DFT results

GFN1-xTB (tight binding) predicts that Si2CGe (Fmm2) (-0.8% uniaxial strain along [001]) (remark: without LO-TO splitting) has a highest phonon wavenumber at q = 0 (without LO–TO splitting) of 605 cm^-1.
r2SCAN predicts that Ba2CN2Br2 (C2/m) (-0.5% biaxial strain in the (001) plane) has an E_strained − E_unstrained of 0.184 meV per atom and a mean in-plane stress σ∥ (positive = tensile) of -0.222 GPa.
HSE06 gives Ag2Br6GeSn (R3, #146) a calculated energy band gap of 2.6 eV.
PBEsol gives O6Sr2VW (Fm-3m, #225) (remark: not the ground state) a DOS near EF (about ±0.2 eV) of 0.399 states/eV per atom, a spin polarization near the Fermi level of 29.60 % and a highest spin magnetic moment among all atomic sites of 0.642 μB.
HISS+SOC gives HgSe2Sn (P63mc, #186) a calculated energy band gap of 0.7 eV.
HSE06 gives TiVGeSi3 (C2) a calculated energy band gap of 0.0 eV.
r²SCAN+rVV10 predicts that HfO3Sn (R3c, #161) (using the ZnHfO3 cell parameters) has a calculated energy band gap of 2.2 eV.
PBEsol predicts that MoNi5 (Cmmm, #65) has an atomic volume of 11 Å³ per atom.
PBEsol predicts that Mg3ZnO4 (Pmmm) (+2.4% biaxial strain in the (001) plane, other dimensions held) has an E_strained − E_unstrained of 12.64 meV per atom and a mean in-plane stress σ∥ (positive = tensile) of 8.877 GPa.
rVV10 gives tin(II) selenide (Fmm2, #42) (P = 2 GPa) a frequency of the lowest Γ-point optical mode (negative values denote imaginary frequencies) of 35.95 cm^-1.
LDA predicts that ordered GaSe0.75S1.25 (P1, #1) (remark: doubtful: it includes the strain energy of another functional's geometry) has an energy relative to the composition-weighted average of GaSe2 and GaS2 in their P1 forms of 2.116 meV per atom.
rSCAN predicts that Cd2PoS (I-42d, #122) has a formation energy from the elements of -0.5 eV atom⁻¹.